First-principles data

r2SCAN+SOC predicts that a (110)-oriented surface of SnZrTe4 (space group Imma, no. 74) (14.0-Å-thick slab) (remark: doubtful: it includes the strain energy of another functional's geometry) has a surface energy γ of 0.21 J m⁻².
PET-OMat-S (machine-learned potential) gives a (10-10)-oriented surface of Zn4Sc3Si2 (space group P-62m, no. 189) (22.2-Å-thick slab) a surface energy γ of 1.49 J m⁻².